alpha-P<sub>2</sub>W, (0 1 0) surface, 9.4 Å thick by HSE06 → vacuum work function 4.94 eV
CuNi<sub>2</sub>Sn<sub>4</sub> (R-3m), (10-11) surface, 7.1 Å thick by r2SCAN → vacuum work function 4.43 eV
Al<sub>2</sub>Au<sub>2</sub>Sr, thin (100)-oriented layer, around 9 Å in thickness, indices relative to the ordered structure's axes, outermost Al exchanged for Ge by HISS+SOC → vacuum work function 4.05 eV
La3Ag2Zn (P4/mmm), (110) surface, 7.9 Å film by HSE06 → vacuum work function 2.99 eV
AlFeIrNb (F-43m), (1 1 0) surface, 8.6 Å thick by PBEsol (remark: doubtful) → vacuum work function 4.55 eV
Nb<sub>2</sub>Te<sub>3</sub> (C2/m), (1 0 0) surface, 18.6 Å thick by HSE12 → vacuum work function 4.81 eV
N<sub>5</sub>Ti<sub>6</sub> (C2/m), (1 1 0) surface, 8.5 Å thick by PBEsol → vacuum work function 3.26 eV
(100) Cu<sub>2</sub>BSe<sub>3</sub> surface (Cmc2<sub>1</sub>, orthorhombic), 16.4 Å film by BEEF-vdW → vacuum work function 5.52 eV
V11Mo (Immm), (001) surface, 19.0 Å film by LDA → vacuum work function 5.15 eV
Co<sub>5</sub>Si (P4/mmm), (1 0 1) surface, 9.9 Å thick by rVV10 → vacuum work function 4.75 eV
Nb<sub>5</sub>Ta<sub>2</sub> (R-3m), (10-11) surface, 7.9 Å thick by PBEsol → vacuum work function 3.88 eV
C<sub>4</sub>HfV<sub>3</sub> (R-3m), (11-20) surface, 4.5 Å thick by PBEsol → vacuum work function 4.15 eV